First-principles data

At the r2SCAN level, AlGa3SnSb2Te (space group Cm) shows a highest zone-center phonon frequency of the computed cell of 322.7 cm^-1 and a formation energy referenced to the I-42m phases of Ga4SnSb2Te and Al4SnSb2Te of 0.857 meV atom⁻¹.

According to r2SCAN, cubic SrF2 has a highest zone-center phonon frequency of the computed cell of 288.5 cm^-1.

According to PET-OMAD-S+D3(BJ) (machine-learned potential), Cs2SiAsP (space group Ima2, No. 46) has a highest zone-center phonon frequency of the computed cell of 471.9 cm^-1 and a formation energy referenced to the Ibam phases of Cs2SiP2 and Cs2SiAs2 of 1.122 meV atom⁻¹.

According to PBEsol, lead tin selenide (Pb3SnSe4) (space group C2/m, No. 12) has a highest zone-center phonon frequency of the computed cell of 143.0 cm^-1.

According to AM05, Sc6Zn2CO (space group Fm-3m) has a highest zone-center phonon frequency of the computed cell of 565.7 cm^-1.

At the SOGGA level, yttrium indium selenide (YInSe2) (space group R-3m, No. 166) shows a highest zone-center phonon frequency of the computed cell of 205.5 cm^-1.

According to HISS+SOC, Ga3AlAsSb2P (space group Pm, No. 6) has a highest zone-center phonon frequency of the computed cell of 423.0 cm^-1 and a formation energy referenced to the Pmm2 phases of Ga3AlAsSb3 and Ga3AlAsP3 of 20.93 meV atom⁻¹.

According to HSE06, Cs2Na3LiP2 (space group Pm) has a highest zone-center phonon frequency of the computed cell of 310.3 cm^-1.

At the rVV10 level, hafnium tin platinum selenide (HfSnPtSe6) (space group P312, No. 149) shows a highest zone-center phonon frequency of the computed cell of 208.0 cm^-1.

At the SevenNet-0+D3(BJ) (machine-learned potential) level, AlOCl (space group Pmmn, No. 59) shows a highest zone-center phonon frequency of the computed cell of 765.4 cm^-1.

At the r2SCAN level, intermetallic Fe2AlV (space group Cmmm, No. 65) shows a highest zone-center phonon frequency of the computed cell of 430.8 cm^-1.

At the r2SCAN level, ordered Si0.75Ge0.25O2 (space group P1, No. 1) shows a highest zone-center phonon frequency of the computed cell of 1182 cm^-1 and a formation energy referenced to the C2 phases of GeO2 and SiO2 of 5.897 meV atom⁻¹.

According to PBEsol, zinc cadmium hafnium oxide (ZnCdHfO4) (space group Amm2, No. 38) has a highest zone-center phonon frequency of the computed cell of 712.3 cm^-1.

According to HSE06, tetragonal rutile VO2 has a highest zone-center phonon frequency of the computed cell of 817.7 cm^-1 and a largest local magnetic moment (spin contribution) of 0.891 μB.

According to r²SCAN+D3(BJ)-ATM, Sr2HfZrO6 (space group I4/m) has a highest zone-center phonon frequency of the computed cell of 824.7 cm^-1.

At the PBEsol level, L12 SnPt3 (space group Pm-3m, No. 221) shows a highest zone-center phonon frequency of the computed cell of 181.3 cm^-1, a Poisson's ratio (Hill) of 0.367, a vL (polycrystal) of 4.204 km s⁻¹, a transverse acoustic velocity vT in polycrystalline form of 1.927 km s⁻¹ and a θD from elastic constants of 256.1 K.

According to r2SCAN, Cs2CaCl4 (space group I4/mmm) has a highest zone-center phonon frequency of the computed cell of 281.3 cm^-1.

At the r²SCAN+D3(BJ) level, Ga2Te2Se (space group Cm, No. 8) shows a highest zone-center phonon frequency of the computed cell of 264.6 cm^-1.

According to PET-MAD-S 1.6 (machine-learned potential), SbGa3Se4S2 (space group Cm, No. 8) has a highest zone-center phonon frequency of the computed cell of 338.1 cm^-1.

At the PET-OMat-S (machine-learned potential) level, SrLaAu4 (space group Cmmm) shows a highest zone-center phonon frequency of the computed cell of 128.9 cm^-1.

According to HSE06, tetragonal WO3 (space group P4/nmm, No. 129) (-3.6% biaxial strain in the (100) plane, other dimensions held) has a highest zone-center phonon frequency of the computed cell of 1169 cm^-1, an E_strain of 44.95 meV atom⁻¹ and an average in-plane normal stress (+ tensile, − compressive) of -16.17 GPa.

At the rVV10 level, TeSe7O18 (space group R3, No. 146) shows a highest zone-center phonon frequency of the computed cell of 780.9 cm^-1 and a formation energy referenced to the R-3 phases of Te4O9 and Se4O9 of -34.79 meV atom⁻¹.

According to PBEsol, Ba2SbAsO6 (space group Fm-3m, No. 225) (remark: doubtful: two programs disagree under PBEsol) has a highest zone-center phonon frequency of the computed cell of 547.0 cm^-1.

According to MACE-MPA-0+D3(BJ) (machine-learned potential), GaAlTe2Se (space group Cmc21, No. 36) has a highest zone-center phonon frequency of the computed cell of 267.0 cm^-1 and a formation energy referenced to the Cmc21 phases of GaAlSe3 and GaAlTe3 of 6.521 meV atom⁻¹.